{"compound": "Na₂GeP₂Se₆", "space_group": "C2/m, #12", "method": "DD-RSH-CAM with spin-orbit coupling", "calculated excess of the least direct gap over the band gap by DD-RSH-CAM [eV]": 0.25}
{"compound": "yttrium oxychloride", "space_group": "R3̄m, #166", "method": "DD-RSH-CAM with spin-orbit coupling", "calculated excess of the least direct gap over the band gap by DD-RSH-CAM [eV]": 0.55}